DFT results

According to HSE06, YScCu2O2Te2 (P4mm) has a computed lowest direct bandgap of 1.971 eV. At the HSE06 level, NaRhS2 (P-3m1) (-1% uniaxial strain along [11-20]) shows a computed lowest direct bandgap of 2.323 eV. At the HISS+SOC level, PbLa2SnO6 (R3) shows a computed lowest direct bandgap of 4.218 eV. At the HSE06 level, Ba2MgO3 (P-3m1) shows a computed lowest direct bandgap of 3.708 eV. At the HSE06 level, SrGe2Te3 (P-3m1) shows a computed lowest direct bandgap of 1.590 eV, a harmonic mean of the directional hole effective masses of 0.293 m_e, a GH of 32.09 GPa, an E_Hill of 77.88 GPa, a single-crystal elastic constant C11 of 83.68 GPa and a single-crystal elastic constant C12 of 16.37 GPa. At the HSE06 level, SnHg2TeSSe (P21) (at 1 GPa) shows a computed lowest direct bandgap of 1.389 eV. According to HLE16, Cs6H4IBr (C2/m) has a computed lowest direct bandgap of 4.219 eV. According to r2SCAN+rVV10, CdPb3S3Se (R3m) (on the lattice of CdHg3S3Se) (remark: doubtful: a control may not isolate what it is meant to, or may not be quite as described) has a computed lowest direct bandgap of 0.665 eV. At the revPBE0 level, Li2Cd2PSb (R3m) shows a computed lowest direct bandgap of 1.060 eV. At the r2SCAN level, CsPb2F5 (I4/mmm) (+1.6% uniaxial strain along [100], other dimensions held) shows a computed lowest direct bandgap of 4.163 eV. According to HSE06, MgHfO3 (R3c) has a computed lowest direct bandgap of 6.943 eV. According to HISS+SOC, InGa3Al2Sb6 (Cm) has a computed lowest direct bandgap of 0.953 eV.